Computed values

With PBEsol, we obtain for substitutional Sb on the Se site (Sb_{Se}) in tetragonal K5CoSeO2 [P4/mmm, #123] (1 in 4) a net magnetic moment of the simulation cell (spin only) of 9 μB and a largest single-site spin moment (m_max) of 1.780 μB.

Calculations on a neutral Al vacancy in Al3PO7 [R3m] (33-atom cell) with r2SCAN yield a net magnetic moment of the simulation cell (spin only) of 3 μB and a largest single-site spin moment (m_max) of 0.628 μB.